Calculated properties

[DFT (PBEsol)] VRuGe [P-6m2], on the lattice of NbRuGe: calculated VBM–CBM gap = 0.00 eV
[BLYP+D3(BJ)] Ag2HgGeS4 [I-42m]: atomic volume = 23.6 Å3/atom
[LDA (VWN)] ZrTi2Mo [P4/mmm]: electronic DOS in a window of about ±0.2 eV centered on the Fermi energy = 1.616 states/eV per atom, average band velocity magnitude at EF = 2.799 10⁵ m/s
[DFT (LDA)] Cs2NaNbSe4 [I-42m]: wavenumber of the lowest-lying optical phonon at the Brillouin zone centre (negative if imaginary) = 37.93 1/cm
[rSCAN] TiRh3 [Pm-3m], -3% uniaxial strain along [001]: electronic DOS in a window of about ±0.2 eV centered on the Fermi energy = 0.884 states/eV per atom, average band velocity magnitude at EF = 4.196 10⁵ m/s, strain energy Es = 10.32 meV atom⁻¹, uniaxial stress (+ tensile, − compressive) = -7.860 GPa
[PBEsol+DMFT] ordered RuSi0.5Ge1.5 [P3m1], lattice fixed to that of Sn2SiGe3 (remark: doubtful: a control may not isolate what it is meant to, or may not be quite as described): largest lasting magnetic moment of any d shell in the paramagnetic regime = 0.126 Bohr magnetons, maximum instantaneous local moment of a d shell = 1.477 Bohr magnetons, mass enhancement m*/m = 1.133
[DFT (PBEsol)] LaAuZnSb2 [P3m1] (remark: without LO-TO splitting): highest Γ-point phonon frequency = 180 1/cm
[DFT (PBEsol)] MgZnO2 [P4/nmm], at 1.5 GPa: calculated VBM–CBM gap = 1.98 eV; vs measured: Mg0.5Zn0.5O (alloy): band gap 4.5 eV (film)